[r²SCAN] Pd2SnGe (P21/m): imaginary dielectric function ε2 (interband only) at 0.5 eV = 52, imaginary dielectric function ε2 (interband only) at 0.75 eV = 35, imaginary dielectric function ε2 (interband only) at 1 eV = 31, imaginary dielectric function ε2 (interband only) at 1.25 eV = 28, imaginary dielectric function ε2 (interband only) at 1.5 eV = 26, imaginary dielectric function ε2 (interband only) at 2 eV = 22
[HSE06] Tl2BiW3O12 (R-3m, No. 166): theoretical smallest direct band-gap energy Eg,dir = 2.06 eV